[r2SCAN+U] CoAl2O4 in P3m1: energy above hull = 14 meV/atom, density = 4.41 g/cm³; vs measured: CoAl2O4 (cubic, Fd-3m): density 4.37 g/cm³